First-principles data

PBEsol run on ZnAu3Ba4 in No. 25, V(Zn) (q = 0) defect, 32-atom supercell finished: D(E) averaged from about 0.4 eV below to about 0.4 eV above E_F = 0.768 states/eV per atom
MACE-MPA-0 (machine-learned potential) run on Al2NiMn in No. 123 finished: V/N = 12.6 Å^3/atom
BEEF-vdW run on ZrCr2S4 in No. 12 finished: net spin moment = 0.87 μB/atom
MACE-MPA-0 (machine-learned potential) run on Co9NbTa2 in No. 166 finished: bulk modulus B = 241 GPa
PBEsol run on Mn4CaGe6 in No. 121, (0 0 1) surface, 8.7 Å thick film finished: net spin moment = 0.72 μB/atom
HSE06 run on CoRu4Ta2Ti3 in No. 99, (1 1 0) surface, 6.4 Å thick film finished: work function = 4.64 eV
HSE06 run on Pb2SeTe in No. 31, (1 0 0) surface, 11.4 Å thick film finished: avg. NN distance r_NN = 2.913 angstrom, extent of the slab's atomic coordinates along the surface normal = 9.156 angstrom, shortest interatomic distance = 2.713 angstrom
HSEsol run on Sn2CaS3 in No. 139, (1 1 0) surface, 8.6 Å thick film finished: IP = 4.17 eV